{"formula": "unsupported (100) nanosheet of 6 cation layers taken from the θ polymorph of Al₂O₃ (C2/m)", "case": "indices defined for lattice constants 11.8, 2.9, 5.6 Å, nothing adsorbed", "xc": "one-shot HSE06 on r2SCAN+rVV10 orbitals and geometries", "remark": "not checked against measurements; the k-mesh can miss a band edge", "mean electron affinity χ of the two faces, referenced to the bulk conduction band minimum [eV]": 1.31}
{"formula": "T-phase (P42/nmc) Hf₀.₅Zr₀.₅O₂ (112) film with 8 layers of metal ions and vacuum on both sides", "case": "indexed on a 3.6 × 3.6 × 5.2 Å cell, Hf and Zr in alternate planes, with 1 × (3 O replaced by 2 N) on each face per 37 Å² cell", "xc": "r2SCAN+rVV10", "remark": "not checked against measurements; it may have no barrier to the lower form; only metastable; the k-mesh can miss a band edge", "χ (from bulk CBM, face with higher E_vac) [eV]": 1.48, "electron affinity measured from the bulk E_C to the lower of the two surface vacuum levels [eV]": 1.41}
{"formula": "free-standing (110) slab of monoclinic (P21/c) HfO₂ with 10 cation layers", "case": "clean surface", "xc": "r2SCAN+rVV10", "remark": "not checked against measurements; the k-mesh can miss a band edge", "mean electron affinity χ of the two faces, referenced to the bulk conduction band minimum [eV]": 1.65}
{"formula": "T-phase (P42/nmc) ZrO₂ (100) film with 8 layers of metal ions and vacuum on both sides", "case": "Miller indices referred to a 3.6 × 3.6 × 5.2 Å cell, under +1.5% biaxial strain, clean surfaces", "xc": "r2SCAN+rVV10", "remark": "not checked against measurements; it may have no barrier to the lower form; only metastable; the k-mesh can miss a band edge", "mean electron affinity χ of the two faces, referenced to the bulk conduction band minimum [eV]": 2.43}
{"formula": "unsupported (001) thin film of I41/amd anatase TiO₂ with a thickness of 6 metal-atom layers", "case": "2×2 cell, with 3 × (O replaced by 2 F) on each face per 57 Å² cell", "xc": "one-shot HSE06 on r2SCAN+rVV10 orbitals and geometries", "remark": "not checked against measurements; one-shot gaps come out too wide in this compound; the k-mesh can miss a band edge", "mean electron affinity χ of the two faces, referenced to the bulk conduction band minimum [eV]": 5.62}